r²SCAN's bands fitted to HSE06's (with spin-orbit coupling) predicts that pyrite-type NiP2 (temperature: 600, bands: hse06, doping: 21) has an E_g used (HSE06+SOC, < 0 for band overlap) of -0.03 eV.
r²SCAN's bands fitted to HSE06's (with spin-orbit coupling) gives Al2As2Si5 (space group P3m1, #156) an E_g used (HSE06+SOC, < 0 for band overlap) of 0.29 eV.
r²SCAN's bands fitted to HSE06's (with spin-orbit coupling) gives B2O3 (space group Pbcn) (temperature: 300, bands: hse06, doping: 19) an E_g used (HSE06+SOC, < 0 for band overlap) of 10.58 eV.
r²SCAN's bands fitted to HSE06's (with spin-orbit coupling) predicts that As2S3 (space group P31, #144) (temperature: 600, bands: hse06, doping: 21) has an E_g used (HSE06+SOC, < 0 for band overlap) of 2.08 eV.
r²SCAN's bands fitted to HSE06's (with spin-orbit coupling) predicts that Sb2Se3 (space group P-3m1, #164) (temperature: 600, bands: hse06, doping: 19) has an E_g used (HSE06+SOC, < 0 for band overlap) of 0.31 eV.
r²SCAN's bands fitted to HSE06's (with spin-orbit coupling) gives NiP8Pt3 (space group R-3, #148) (temperature: 600, bands: hse06, doping: 21) an E_g used (HSE06+SOC, < 0 for band overlap) of 0.63 eV.
r²SCAN's bands fitted to HSE06's (with spin-orbit coupling) gives Cs2NiTe2 (space group Pbam, #55) (temperature: 600, bands: hse06, doping: 21) an E_g used (HSE06+SOC, < 0 for band overlap) of 1.70 eV.
r²SCAN's bands fitted to HSE06's (with spin-orbit coupling) gives B4ScW (space group Pbam, #55) (temperature: 600, bands: hse06, doping: 20) an E_g used (HSE06+SOC, < 0 for band overlap) of 0.32 eV.
r²SCAN's bands fitted to HSE06's (with spin-orbit coupling) gives HfS (space group I41md, #109) an E_g used (HSE06+SOC, < 0 for band overlap) of 0.14 eV.
r²SCAN's bands fitted to HSE06's (with spin-orbit coupling) gives ordered Sn0.75Ge0.25 (space group P-4m2, #115) an E_g used (HSE06+SOC, < 0 for band overlap) of -0.28 eV.
r²SCAN's bands fitted to HSE06's (with spin-orbit coupling) gives CoGeTe (space group Pbca, #61) (temperature: 600, bands: hse06, doping: 21) an E_g used (HSE06+SOC, < 0 for band overlap) of 0.77 eV.
r²SCAN's bands fitted to HSE06's (with spin-orbit coupling) gives Na6LaSb3 (space group R-3m) (temperature: 900, bands: hse06, doping: 19) an E_g used (HSE06+SOC, < 0 for band overlap) of 0.93 eV.
r²SCAN's bands fitted to HSE06's (with spin-orbit coupling) predicts that O2Sc2Se (space group I4/mmm, #139) (temperature: 600, bands: hse06, doping: 21) has an E_g used (HSE06+SOC, < 0 for band overlap) of 1.91 eV.
r²SCAN's bands fitted to HSE06's (with spin-orbit coupling) gives Bi2LaPd2Sc (space group R3m, #160) (temperature: 300, bands: hse06, doping: 20) an E_g used (HSE06+SOC, < 0 for band overlap) of 0.15 eV.
r²SCAN's bands fitted to HSE06's (with spin-orbit coupling) predicts that Bi2Te3 (space group P-3m1) (temperature: 600, bands: hse06, doping: 19) has an E_g used (HSE06+SOC, < 0 for band overlap) of 0.12 eV.
r²SCAN's bands fitted to HSE06's (with spin-orbit coupling) predicts that GeNaTe2 (space group P2/c, #13) (temperature: 600, bands: hse06, doping: 21) has an E_g used (HSE06+SOC, < 0 for band overlap) of 1.39 eV.
r²SCAN's bands fitted to HSE06's (with spin-orbit coupling) predicts that Ag3AuGa2In2Te8 (space group P-4, #81) (temperature: 900, bands: hse06, doping: 19) has an E_g used (HSE06+SOC, < 0 for band overlap) of 0.69 eV.
r²SCAN's bands fitted to HSE06's (with spin-orbit coupling) gives Cu2RbTe4V (space group Ama2, #40) (temperature: 600, bands: hse06, doping: 19) an E_g used (HSE06+SOC, < 0 for band overlap) of 1.08 eV.
r²SCAN's bands fitted to HSE06's (with spin-orbit coupling) predicts that CdSnTe2 (space group I-42d, #122) (temperature: 300, bands: hse06, doping: 20) has an E_g used (HSE06+SOC, < 0 for band overlap) of 0.54 eV.
r²SCAN's bands fitted to HSE06's (with spin-orbit coupling) predicts that vacancy-ordered double perovskite Br6Cs2Te (space group Fm-3m, #225) (temperature: 600, bands: hse06, doping: 21) has an E_g used (HSE06+SOC, < 0 for band overlap) of 2.41 eV.
r²SCAN's bands fitted to HSE06's (with spin-orbit coupling) gives CuLiO (space group I4/mmm, #139) (temperature: 600, bands: hse06, doping: 21) an E_g used (HSE06+SOC, < 0 for band overlap) of 2.29 eV.
r²SCAN's bands fitted to HSE06's (with spin-orbit coupling) gives Bi2SbS3 (space group P-3m1) (temperature: 300, bands: hse06, doping: 20) an E_g used (HSE06+SOC, < 0 for band overlap) of -0.08 eV.
r²SCAN's bands fitted to HSE06's (with spin-orbit coupling) gives 3R-AlCuO2 (temperature: 600, bands: hse06, doping: 21) an E_g used (HSE06+SOC, < 0 for band overlap) of 3.48 eV.
r²SCAN's bands fitted to HSE06's (with spin-orbit coupling) predicts that CsCuHfTe3 (space group P21/m) (temperature: 600, bands: hse06, doping: 19) has an E_g used (HSE06+SOC, < 0 for band overlap) of 0.46 eV.
r²SCAN's bands fitted to HSE06's (with spin-orbit coupling) predicts that pyrite-type N2Pt (temperature: 600, bands: hse06, doping: 21) has an E_g used (HSE06+SOC, < 0 for band overlap) of 2.64 eV.
r²SCAN's bands fitted to HSE06's (with spin-orbit coupling) predicts that BiSb3Zn2 (space group P41, #76) (temperature: 900, bands: hse06, doping: 19) has an E_g used (HSE06+SOC, < 0 for band overlap) of 1.04 eV.
r²SCAN's bands fitted to HSE06's (with spin-orbit coupling) predicts that CaGeTe2 (space group R-3m) has an E_g used (HSE06+SOC, < 0 for band overlap) of 1.85 eV.
r²SCAN's bands fitted to HSE06's (with spin-orbit coupling) predicts that NaAc3GeTe3 (space group Pm-3m) has an E_g used (HSE06+SOC, < 0 for band overlap) of -0.02 eV.
r²SCAN's bands fitted to HSE06's (with spin-orbit coupling) gives Bi3In3Ni7PbThZr6 (space group R3, #146) (temperature: 900, bands: hse06, doping: 19) an E_g used (HSE06+SOC, < 0 for band overlap) of 0.47 eV.
r²SCAN's bands fitted to HSE06's (with spin-orbit coupling) gives S2Ti (space group Cmce, #64) (temperature: 600, bands: hse06, doping: 21) an E_g used (HSE06+SOC, < 0 for band overlap) of 0.43 eV.
r²SCAN's bands fitted to HSE06's (with spin-orbit coupling) gives O2Sr (space group C2/c, #15) an E_g used (HSE06+SOC, < 0 for band overlap) of 5.08 eV.
r²SCAN's bands fitted to HSE06's (with spin-orbit coupling) gives AgCuB2Se4 (space group I-4) (temperature: 900, bands: hse06, doping: 19) an E_g used (HSE06+SOC, < 0 for band overlap) of 2.58 eV.